Q: What does r2SCAN+rVV10 with HSE06 band edges give for O_{P} in Sr3ScP3 (P2_1/c) (at (0.38, 0.08, 0.66) on a 4e lattice site)?
A: The number of unpaired electrons (q = +1) is 0.00 and the number of unpaired electrons (q = 0) is 1.

Q: What does r2SCAN with HSE06 band edges give for Mg vacancy in MgB9N (R-3m) (remark: further charges may be stable)?
A: The number of unpaired electrons (q = -1) is 1 and the number of unpaired electrons (q = -2) is 0.00.

Task: estimate the r2SCAN+rVV10 with HSE06 band edges result for Te_{I} in ThNI (P4/nmm).
Answer: number of unpaired electrons (q = +3) 0.00, number of unpaired electrons (q = 0) 1 and number of unpaired electrons (q = -1) 0.00

Task: estimate the r2SCAN with HSE06 band edges result for H_{i} in tetragonal LaVO4.
Answer: number of unpaired electrons (q = +1) 0.00 and number of unpaired electrons (q = 0) 1

Task: estimate the r2SCAN with HSE06 band edges result for Cu_{Si} in wurtz-stannite Cu2CdSiS4 (remark: further charges may be stable).
Answer: number of unpaired electrons (q = 0) 1, number of unpaired electrons (q = -1) 2 and number of unpaired electrons (q = -2) 1

Q: What does r2SCAN with HSE06 band edges give for Ti_{i} in Sr2TiO(PO4)2 (Cc) (remark: further charges may be stable)?
A: The number of unpaired electrons (q = +4) is 0.00, the number of unpaired electrons (q = +3) is 1, the number of unpaired electrons (q = +2) is 2 and the number of unpaired electrons (q = +1) is 1.

Task: estimate the r2SCAN with HSE06 band edges result for Al on Zn's site in Bi2ZnZrO6 (R3).
Answer: number of unpaired electrons (q = +1) 0.00, number of unpaired electrons (q = 0) 1 and number of unpaired electrons (q = -1) 0.00

Q: What does r2SCAN with HSE06 band edges give for N_{O} in akimotoite (MgSiO3)?
A: The number of unpaired electrons (q = +3) is 0.00, the number of unpaired electrons (q = +2) is 1, the number of unpaired electrons (q = 0) is 1 and the number of unpaired electrons (q = -1) is 0.00.